According to N12, substitutional tin on the gallium site in tetragonal LiZn2GaSe4 in I-42m (1 in 4) (remark: doubtful: it includes the strain energy of another functional's geometry) has a substitution energy E_sub of 1.43 eV.
At the HSE12 level, monoclinic AgBO2 in C2/c shows a calculated lowest direct bandgap of 3.727 eV.
At the HSEsol level, a (100)-oriented film of CoCu2Al4 (about 12 Å thick (on the ordered crystal's own axes)) shows a work function of 4.21 eV.
At the optB88-vdW level, the (1 1 0) face of tetragonal Mg5Ni in P4/mmm (4.4 Å film) shows a calculated band-gap energy of 0.00 eV.
At the PET-OMat-S (machine-learned potential) level, the (010) surface of Pb2FeBiO6 in C2/m (11.3 Å film) (remark: not the ground state) shows a surface energy σ of 0.86 J/m2.
According to r2SCAN+rVV10, the neutral helium interstitial in tetragonal HgSnAs2 in I-42d (32-atom cell, from the pure elements) (remark: doubtful: it includes the strain energy of another functional's geometry) has a formation enthalpy of 0.52 eV.
At the r2SCAN+D3(BJ)-ATM level, the (1 0 0) face of monoclinic SnTe5 in P2/m (5.5 Å film) shows a surface energy σ of 0.29 J/m2.
According to PET-MAD-S 1.6 (machine-learned potential), tetragonal Sn5SSe4 in I4/mmm has a softest optical mode frequency at q = 0 (negative if unstable) of -101.6 cm⁻¹.
According to DFT (LDA), trigonal Pt2Al3 in P-3m1 has a N(E) within ~0.4 eV of EF of 0.182 states/eV per atom.
According to mBEEF, a freestanding sheet of monoclinic TaSnS4 in C2/m (5 layers) (remark: doubtful) has a work function of 6.03 eV.
According to DFT-PBEsol, tetragonal Ca6MoO8 in I4/mmm has a N(E) within ~0.4 eV of EF of 0.256 states/eV per atom, a spin polarisation of the electronic states near the Fermi level of 96.89 % and a highest spin moment of any atom of 1.145 Bohr magnetons.
According to r2SCAN+D3(BJ), substitutional antimony on the tellurium site (site 2 of 2) in monoclinic Pt3SSe3Te2 in Cm (1 in 12) has an a-axis lattice constant of 12.13 angstrom, a unit cell dimension b of 3.815 angstrom, a unit-cell edge length c of 8.435 angstrom, an average distance from the dopant site to its 3 nearest neighbors of 2.644 angstrom and a relative variation of the volume per atom of -0.857 %.